Simulation summary

triclinic Al2ScYN4 [P1] was studied in r2SCAN (remark: doubtful: it includes the strain energy of another functional's geometry), where its energy of mixing ΔE_mix (reference states: YSc3N4 and YAl3N4, both in space group C2/m) equals 63.35 meV per atom.
Within LDA, triclinic AlSc2YN4 [P1] is found to have an energy of mixing ΔE_mix (reference states: YSc3N4 and YAl3N4, both in space group C2/m) of 64.88 meV per atom.